First-principles data

With r2SCAN, we obtain for InAuMg2S4 (I-42m) (remark: has imaginary modes) an optical dielectric constant of 5.57, a real part of the refractive index of 2.36, a birefringence magnitude of 0.106, a below-gap reflectance of 0.164, an electronic contribution to the polarizability of 26.9 Å³ per formula unit and a highest longitudinal-optic (LO) polar mode frequency of 389 cm⁻¹.

With HSE06, we obtain for the S 2p3/2 core level of AgCd2GaS4 (Pmn21) a binding energy relative to the valence band maximum of 160.34 eV.

Calculations on holes in chalcopyrite NaPN2 (I-42d) with r2SCAN with spin–orbit coupling yield a thermoelectric power (TEP) at 600 K with doping of 1e+18 per cubic centimetre of 852 μV K⁻¹, a thermoelectric power (TEP) at 600 K with doping of 1e+19 per cubic centimetre of 654 μV K⁻¹, a thermoelectric power (TEP) at 600 K with doping of 1e+20 per cubic centimetre of 456 μV K⁻¹ and a thermoelectric power (TEP) at 600 K with doping of 1e+21 per cubic centimetre of 260 μV K⁻¹.

With r2SCAN, we obtain for LaMoN3 (R3c) a total-energy difference E(nonpolar reference) − E(polar) of 77.8 meV/atom.

With r2SCAN, we obtain for potassium metaarsenate (P-1) a low-frequency dielectric constant of 6.

With r2SCAN+rVV10, we obtain for defect chalcopyrite Al2CdTe4 (for T = 300 K) a lattice thermal conductivity along the a axis within a single 100 nm grain of 1.9 W/m-K, a single-grain lattice thermal conductivity κl (b axis, 100 nm grain) of 1.9 W/m-K and a single-grain lattice thermal conductivity κl (c axis, 100 nm grain) of 2.0 W/m-K.

Calculations on CdCe2O2Se2 (P42/nmc) with r2SCAN+U and HSE06 yield a low-frequency dielectric constant of 24.

Calculations on GaAs3O9 (Cc) with r2SCAN yield a frequency ω of the strongest infrared-active mode of 869 cm⁻¹, an absolute infrared intensity of the most intense band of 1194 km/mol, a total infrared intensity of 8258 km/mol and a highest longitudinal-optic (LO) polar mode frequency of 1017 cm⁻¹.